DFT results

We ran DFT (PBEsol) on Hf₂Co₆B (Fm-3m) (-1.5% biaxial strain parallel to (001)) and found that its net magnetic moment is 0.2 μB per atom.

We ran PBEsol+U on Eu₂H₃Cl (P-3m1) and found that its net magnetic moment is 2.3 μB per atom.

We ran DFT-LDA on HfFeBC (P4/nmm) (+4.5% biaxial strain parallel to (001)) (remark: not the ground state) and found that its net magnetic moment is 0.3 μB per atom.

When KMnF₃ (I4/mcm) (uniaxially strained by -1.5% along [001]) is calculated with r2SCAN meta-GGA (remark: not the ground state), the net magnetic moment is 1.0 μB per atom.

When Ba₃Mn₂FeO₉ (P3m1) (+1.5% biaxial (0001) strain at constant perpendicular cell length) is calculated with r2SCAN meta-GGA, the net magnetic moment is 0.3 μB per atom.

We ran BEEF-vdW on FeSn2 (Fmmm) and found that its net magnetic moment is 0.0 μB per atom.

We ran r2SCAN+SOC on Cr₃Pd (Pm-3n) (constrained to the V₃Pd lattice) and found that its net magnetic moment is 1.0 μB per atom.

We ran r2SCAN meta-GGA on MnPt₃Ni₁₂ (P4/mmm) (constrained to the MnCo₃Ni₁₂ lattice) and found that its net magnetic moment is 0.8 μB per atom.

We ran WC on CrFe₃ (P4/mmm) and found that its net magnetic moment is 1.4 μB per atom.

We ran DFT (PBEsol) on Mn₄ZnGaC₂ (P-6m2) and found that its net magnetic moment is 0.9 μB per atom.

We ran HSE06 hybrid DFT on CoPd₄Zn (P4/mmm) (at p = 12 GPa) and found that its net magnetic moment is 0.5 μB per atom.

We ran DFT (PBEsol) on KVHFCl₂ (Pmmm) and found that its net magnetic moment is 0.3 μB per atom.

When Fe2NiB (Pnma) (+1.5% shear strain between [001] and [100]) is calculated with DFT (PBEsol), the net magnetic moment is 1.0 μB per atom.

We ran optB88-vdW on Na₂ScMnO₄ (P2/m) and found that its net magnetic moment is 0.5 μB per atom.

We ran DFT-LDA on AgMnTe₂ (Cm) and found that its net magnetic moment is 0.0 μB per atom.

When CrTi₂SiC₄ (P3m1) (constrained to the WTi₂SiC₄ lattice) is calculated with SCAN, the net magnetic moment is 0.2 μB per atom.